## amorphous Si-Zr-O-N (cation ratio Si:Zr = 88:12, N/(N+O) = 0.46)
r2SCAN+rVV10 results
remark: a learned potential made the glass
constant-volume specific heat (harmonic approximation, 500 K): 0.858 J g⁻¹ K⁻¹
constant-volume specific heat (harmonic approximation, 600 K): 0.916 J g⁻¹ K⁻¹

## amorphous HfYAlOx (Hf:Y:Al = 55:36:9)
r2SCAN+rVV10 results
remark: a learned potential made the glass
constant-volume specific heat (harmonic approximation, 100 K): 0.137 J g⁻¹ K⁻¹
constant-volume specific heat (harmonic approximation, 150 K): 0.206 J g⁻¹ K⁻¹
constant-volume specific heat (harmonic approximation, 200 K): 0.260 J g⁻¹ K⁻¹
constant-volume specific heat (harmonic approximation, 250 K): 0.300 J g⁻¹ K⁻¹
constant-volume specific heat (harmonic approximation, 300 K): 0.328 J g⁻¹ K⁻¹
constant-volume specific heat (harmonic approximation, 400 K): 0.365 J g⁻¹ K⁻¹